DFT results

Mo (space group Im$\bar{3}$m, no. 229), ordered alloy with Te on 1 of 16 Mo sites, Mo$_{15}$Te (Pm-3m), neutral cell by DFT-PBEsol → average lattice parameter a referred to the host unit cell 3.146 angstrom